Computed values

Within LAK on r2SCAN geometries, a Zn atom (neighbours O at 1.89, 2.01, 2.01 and 2.14 Å; nearest metal Zn at 2.72 Å; 2.88 Å from the defect) at interstitial H (charge +1; as a hydroxyl; nearest metals In at 2.6 Å, In at 2.7 Å, In at 2.8 Å, Ga at 2.8 Å and Zn at 2.9 Å) in InGaZnO<sub>4</sub> (amorphous, quench rate = 270 K/ps) (remark: such values missed their lab check; a learned potential made the glass; includes a lasting rearrangement of the glass) is found to have a ⁶⁷Zn NQCC (C_Q) of -24.4 MHz and a η (EFG) of 0.81.
Within r2SCAN+rVV10, a free-standing (-101) slab of monoclinic (P21/c) HfO<sub>2</sub> with 8 cation layers (under -3% biaxial strain, clean surfaces) (remark: not checked against measurements; the k-mesh can miss a band edge) is found to have an average ionization potential of the two surfaces of 6.63 eV, an EA (average of both surfaces) of 2.21 eV and a computed bandgap (counting any surface states) of 4.42 eV.
CF<sub>2</sub> adsorbed on the bare (0001) facet of Co (adsorbed as the whole molecule, 1.19 per square nanometre) was studied in rev-vdW-DF2 (remark: the same calculation in r2SCAN+rVV10 missed its lab check; at best metastable, as a reacted form is lower in r2SCAN+rVV10), where its adsorbate binding energy E<sub>b</sub> (more negative = stronger binding) equals -2.33 eV.
a V_O–H complex near the a-Al<sub>2</sub>O<sub>3</sub>/bixbyite In<sub>2</sub>O<sub>3</sub>(001) interface (located in bixbyite-type In<sub>2</sub>O<sub>3</sub> at a distance of 7.3 Å from interface 1) was studied in HSE (remark: one site in one model), where its net spin moment of the cell at charge +1 equals 0.00 μ_B, its closest-neighbor bond length of the H atom, to In, charge state +1 equals 2.009 Å and its IAO atomic charge of H for the defect in charge state +1 equals -0.23 e.